Computed values

| Formula | System | Theory | Remark | ¹⁷O C_Q [MHz] |
|---|---|---|---|---|
| amorphous InGaZnO4 of low density (5.24 g/cm³) | O atom (bonded to 2 Ga and 1 Zn; to 2 Ga and 2 Zn without the defect; 2.70 Å from the defect) at an O vacancy holding two H (charge 0; as two H on metals; the missing O was bonded to 2 Ga and 1 Zn; nearest metals Ga at 1.7 Å, Ga at 1.9 Å, Zn at 3.4 Å, In at 3.9 Å and Ga at 4.1 Å) | HSE06 on r2SCAN geometries | such values missed their lab check; a learned potential made the glass | -4.69 |